{"compound": "gaseous SiMe3(NHMe)", "system": "name: trimethyl(methylamino)silane", "method": "CCSD(T)//ωB97X-D3(BJ)", "remark": "not checked against measurements", "vertical ionization energy [eV]": 8.66, "first adiabatic ionization energy [eV]": 8.13}